Simulation summary

When MgZnO2 (P-4m2) (-4.5% biaxial strain in the (001) plane) is calculated with rigid-ion Morse (force field), the average volume per atom is 11.6 Å^3/atom.
When HHgCl₃ (P1̄, no. 2) (at 3 GPa) is calculated with SCAN+rVV10, the calculated smallest valence-to-conduction band gap at the same k-point is 3.030 eV.
We ran rMS-RPBEl on TiIrAg₂ (P4/mmm, no. 123) and found that its near-Fermi-level density of states (DOS, window half-width ≈ 0.2 eV) is 0.715 states/eV per atom, its mean Fermi velocity ⟨vF⟩ is 2.906 10⁵ m/s, its DOS spin polarization near EF is 42.70 % and its highest spin moment of any atom is 0.621 Bohr magnetons.
We ran DFT (r2SCAN) on LiScSeTe (P3m1, no. 156) and found that its average volume per atom is 25.6 Å^3/atom.
When BaSrZn₂SiGe (P3m1, no. 156) is calculated with DFT-PBEsol, the intrinsic resistivity at 300 K is 64.2 μΩ cm.
When Zr₂Pt₂GaSb (I4̄2d, no. 122) (uniaxial [110] strain of +2.4%) is calculated with DFT (r2SCAN), the average lateral strain is -0.681 %.
When Ti₃Sn (Pm3̄m, no. 221) (uniaxial [111] strain of +1%) is calculated with rSCAN (remark: doubtful), the mean Fermi velocity ⟨vF⟩ is 1.875 10⁵ m/s.
We ran EAM (force field) on ZrTi3Fe2Al6 (R3m) (remark: doubtful: it relaxed to a cell whose proportions differ from the given one's by over 8%) and found that its average volume per atom is 16.2 Å^3/atom.
When Mg2Zn3Se4Te (R3m) (-1.2% uniaxial strain along [1-100]) is calculated with DFT-PBEsol, the average volume per atom is 24.9 Å^3/atom.
When ZrZnPb₂ (P4/mmm, no. 123) (at 1.5 GPa) is calculated with DFT-PBEsol (remark: doubtful), the mean Fermi velocity ⟨vF⟩ is 5.738 10⁵ m/s.
We ran PET-MAD-S 1.6 (machine-learned potential) on HfCu₃Se₂S₂ (Cmm2, no. 35) and found that its polycrystalline transverse sound velocity is 1.794 km s⁻¹ and its Debye temperature (elastic) is 212.1 K.
When Hf₂Co (I4/mcm, no. 140) is calculated with DFT (r2SCAN) (remark: without LO-TO splitting), the highest phonon wavenumber at q = 0 (without LO–TO splitting) is 231 1/cm.
We ran r2SCAN+D3(BJ) on In₂TeSe (R3m, no. 160) and found that its electron effective mass is 0.10 m0.
We ran DFT (LDA) on AuCu₃ (P6₃/mmc, no. 194) and found that its near-Fermi-level density of states (DOS, window half-width ≈ 0.2 eV) is 0.316 states/eV per atom.
We ran DFT (r2SCAN) on GaAlAsSb (Pmc2₁, no. 26) and found that its electron effective mass is 0.09 m0.
When AlBP2 (Pmn21) is calculated with DFT (r2SCAN), the average volume per atom is 15.7 Å^3/atom.
We ran TASK on Eu2Mg2SiGe (Pmc21) and found that its total magnetic moment per atom is 2.33 Bohr magnetons per atom.
When BaAuCdGe₂ (I4̄m2, no. 119) is calculated with DFT-PBEsol, the heat of formation is -0.48 eV per atom.
When BaPtH₂ (R3̄m, no. 166) is calculated with DSH, the calculated smallest valence-to-conduction band gap at the same k-point is 2.467 eV.
When RuRh3Pt4 (P4/mmm) is calculated with AM05, the heat of formation is 0.14 eV per atom.
When AgGaSe2 (P-4m2) (+2.4% uniaxial strain along [110], other dimensions held) is calculated with DFT (r2SCAN), the avg. NN distance rNN is 2.507 Å, the shortest Ag–X distance (X in the first shell) is 2.658 Å and the distance from Ag to its farthest first-shell neighbor is 2.658 Å.
We ran DFT-PBEsol on Ga₃AlSb₄ (P3m1, no. 156) (remark: doubtful: the gap is so narrow that the bands may be crossed or inverted) and found that its calculated smallest valence-to-conduction band gap at the same k-point is 0.096 eV.
When CuAu2Zn (P4mm) is calculated with hybrid DFT (HSE06) (remark: doubtful: it includes the strain energy of another functional's geometry), the heat of formation is -0.13 eV per atom.
We ran DFT (r2SCAN) on Hf₄GaAlN₂ (P6̄m2, no. 187) (cell parameters taken from Ti₄GaAlN₂) and found that its avg. NN distance rNN is 2.281 Å and its average of the 3 shortest interatomic distances from the Hf site is 2.138 Å.